{"compound": "MoPt4", "space_group": "I4/m", "method": "r2SCAN meta-GGA", "heat of formation [eV/atom]": -0.28}
{"compound": "TaNbFe", "space_group": "Fmmm", "method": "DFT (PBEsol)", "heat of formation [eV/atom]": -0.13}
{"compound": "RhCo3Ag", "space_group": "R3m", "method": "DFT (PBEsol)", "heat of formation [eV/atom]": 0.23}
{"compound": "MgSc3Au2", "space_group": "P4/mmm", "method": "HSE06 hybrid DFT", "remark": "doubtful: it includes the strain energy of another functional's geometry", "heat of formation [eV/atom]": -0.59}
{"compound": "YPtSiGe", "space_group": "Cm", "method": "r2SCAN meta-GGA", "heat of formation [eV/atom]": -0.96}
{"compound": "V₂CSb", "space_group": "#194", "method": "PET-OMat-S (machine-learned potential)", "heat of formation [eV/atom]": -0.33}
{"compound": "Pb₃Cd₂S₅ (lead cadmium sulfide)", "space_group": "#166", "method": "TM", "remark": "doubtful: it includes the strain energy of another functional's geometry", "heat of formation [eV/atom]": -0.59}
{"compound": "Mn₂PbAl intermetallic", "space_group": "#123", "method": "DFT-LDA", "remark": "doubtful: it includes the strain energy of another functional's geometry", "heat of formation [eV/atom]": 0.30}